Calculated properties

α-cristobalite SiO2(101) slab with single (Q3) silanols at a coverage of 4.9 nm⁻², C atom (in C6H6N; bonded to H and 2 C; one of 5 alike) of the adsorbed product of the step OH* + aniline → NHPh* + H2O, coverage 0.61 per nm² | PBEsol ΔSCF on r2SCAN+rVV10 geometries (remark: not checked against measurements; the product may have lower forms) | core-level C 1s binding-energy shift (relative to C bonded to H and 2 C in gaseous aniline, C-C 1.39 to 1.40 Å): 0.00 eV
amorphous indium gallium zinc oxide (In:Ga:Zn = 2:1:2 in atomic ratio) with interstitial oxygen, mean over sites | DD-PBE0 + transition-state theory with r2SCAN prefactors (remark: a learned potential made the glass; not checked against measurements; it may sooner change its charge at most sites; a lower hop is often missed) | log10 of the lowest-barrier hop's rate per second (charge 0, the O-O bond passes to another pair of O, at 100 °C): -6.4 | log10 of the lowest-barrier hop's rate per second (charge 0, the O-O bond passes to another pair of O, at 250 °C): -0.8 | log10 of the lowest-barrier hop's rate per second (charge 0, the O-O bond passes to another pair of O, at 400 °C): 2.3
surface-hydroxylated m-ZrO2(-111) (4.5 OH_br/nm²), adsorbed product of the step O-Zr(C5H5)(NMe2)2* → O-ZrH(C5H5)(NMe2)* + MeN=CH2 (earlier: ZrCp(NMe2)3 binds at O-H and loses NMe2 as HNMe2), coverage 0.75 per nm² | r2SCAN on r2SCAN+rVV10 geometries (remark: the product may have lower forms) | shift of the vacuum level by the adsorbate (relative to the adsorbate-free surface): -0.07 eV
HfO2 on In3GaZn2O8 (both amorphous), O atom (bonded to 3 Hf at 2.00 to 2.10 Å; 2.3 Å from the defect's centre; 3.2 Å into the amorphous HfO2 from the interface) at an O vacancy (charge +2; 5.5 Å into the amorphous HfO2 from the interface) in a stack | PBEsol ΔSCF on HSE06 geometries (remark: atoms' shifts narrowly missed their lab check; one small model of the interface; includes a wider rearrangement of the stack; atoms move off their sites) | final-state (screening) part of the O 1s shift (relative to the same atom without the defect): 0.02 eV
bare monoclinic HfO2(001), ordered monolayer of the phosphonic acid C11H26NO3P (R-PO(OH)2 → RPO3H* + H*, R = 11-aminoundecyl, H* on a surface anion), 3.79 molecules per nm², 1 per cell | rev-vdW-DF2 (remark: this kind of calculation missed its lab check; such tilts were far too large) | tilt of the tails from the surface normal: 49 degrees
HfSiO4 in I41/amd, Sc on Hf's site, charge 0, spin 1/2, about C1 symmetry, nucleus: Si with 4 O at 1.59 to 1.67 Å, 1.67 Å from the atom with the most spin | PBEsol on HSE06 geometries (remark: a lower, rearranged state exists) | net spin on the atom (in its Voronoi cell): -0.006 electrons
H-terminated Si(110) (one H per surface Si atom), ordered monolayer of the alkene C8H8 (Si-H* + R-CH=CH2 → Si-CH2CH2R*, R = phenyl), 4.79 molecules per nm², 2 per cell | optB88-vdW on rev-vdW-DF2 geometries (remark: this kind of calculation missed its lab check; such changes were mostly too negative) | change in work function on coating (the step in the vacuum level, with no band bending): -0.57 eV
wurtzite gallium nitride in P63mc, #186, F_{i}–In_{Ga}, charge -1 | r2SCAN (remark: such values missed their lab check) | initial-state N 1s binding-energy shift from the perfect crystal (mean over 2 atoms 1.9 Å from the defect's centre): -0.90 eV | initial-state N 1s binding-energy shift from the perfect crystal (one atom 2.6 Å from the defect's centre): -0.72 eV | initial-state N 1s binding-energy shift from the perfect crystal (one atom 2.9 Å from the defect's centre, the lower in value of 2 sorts there): -0.66 eV | initial-state N 1s binding-energy shift from the perfect crystal (one atom 2.9 Å from the defect's centre, the higher in value of 2 sorts there): -0.45 eV | initial-state N 1s binding-energy shift from the perfect crystal (one atom 3.1 Å from the defect's centre): -0.44 eV | initial-state N 1s binding-energy shift from the perfect crystal (mean over 2 atoms 3.5 Å from the defect's centre): -0.75 eV
hydroxylated hexagonal La2O3(0001) with a surface OH concentration of 10.0 × 10¹⁴ cm⁻², reaction OH* + H2O2 → OOH* + H2O (surface group's replacement), 1.20 nm² cell | r2SCAN+rVV10 (remark: not checked against measurements) | adsorption energy before reaction (negative if bound): -1.31 eV | reaction energy (from the separated reactants to the separated products, at the best site found): -0.59 eV
reaction Cu(cod)* → Cu(cyclo[CH2CH2CHCHCH2CHCHCH])* + H* on Al/Cu-terminated θ-CuAl2(101), cod: 1,5-cyclooctadiene | r2SCAN+rVV10//rev-vdW-DF2 (remark: the same calculation in rev-vdW-DF2 missed its lab check) | activation barrier from the adsorbed reactant: 0.88 eV
amorphous Ga-Zn-O with Ga:Zn = 1:5, Zn atom (bonded to 4 O; 2.43 Å from the defect) at interstitial H (charge -1; as a hydroxyl; nearest metals Zn at 2.4 Å, Zn at 2.5 Å, Zn at 2.5 Å, Zn at 2.8 Å and Zn at 3.1 Å) | r2SCAN (remark: not checked against measurements; a learned potential made the glass; it may ionize in a larger cell; metals trap two of the electrons, and in HSE06 such forms are almost never as stable as charge +1; without the cell's charged background, about 0.2 eV higher per unit of positive charge; with the core hole its sign may differ) | initial-state Zn 1s binding-energy shift (relative to its element's mean in the defect-free film): -0.06 eV | initial-state Zn 1s binding-energy shift (relative to the same atom without the defect): 0.09 eV
germanium in Fd-3m, #227, helium interstitial at the 30° Shockley partial, Burgers vector 1/6⟨112⟩, line along ⟨110⟩, glide plane (111), core structure: glide set, with its core atoms paired along the line, one defect per 16.1 Å of line | HSE06 on r2SCAN geometries (remark: the same calculation in r2SCAN missed its lab check in Si; an electronic state is unsure) | binding energy to the dislocation (positive if they attract, charge 0): 0.55 eV